First-principles data

Calculations on RhCo (P3m1) (ordering with P3m1 symmetry, 12% of pairs unlike) with MACE-MPA-0 (machine-learned potential) yield an energy relative to the P63/mmc ordering of 11.52 meV/atom.
With DFT (r2SCAN), we obtain for LiNbO2 (P-6m2) (remark: doubtful: it includes the strain energy of another functional's geometry) an energy relative to the P63/mmc ordering of 602.3 meV/atom.
Calculations on CrWN2 (P-3m1) with WC (remark: doubtful: it includes the strain energy of another functional's geometry) yield an energy relative to the P63/mmc ordering of 42.23 meV/atom.
Calculations on NaLiSe2 (P-3m1) with LAK (remark: doubtful: it includes the strain energy of another functional's geometry) yield an energy relative to the P63/mmc ordering of -14.46 meV/atom.